1. a-InGaZnO4 (6.9 OH/nm²), surface Zn atom (bonded to 4 O; 2.5 Å below the adsorbate-free surface's top heavy atom) beside the adsorbed product of the step O-H* + AlMe3 → O-AlMe2* + CH4, coverage 0.86 per nm²: PBEsol ΔSCF on r2SCAN+rVV10 geometries (remark: its lab check passed, but had no case like this; one small patch, and a learned potential made the glass; the surface is metastable, as it has a lower form; the product may have lower forms) core-level Zn 2p3/2 binding-energy shift (relative to the substrate's own line) 0.19 eV
2. bare wurtzite ZnO(10-10), surface Zn atom (bonded to 3 O, and to O of the adsorbate; 0.1 Å below the adsorbate-free surface's top heavy atom) beside the adsorbed product of the step MoO2Cl2 → MoO2Cl* + Cl*, coverage 0.75 per nm²: PBEsol ΔSCF on r2SCAN+rVV10 geometries (remark: its lab check passed, but had no case like this; the product may have lower forms) core-level Zn 2p3/2 binding-energy shift (relative to the substrate's own line) 0.20 eV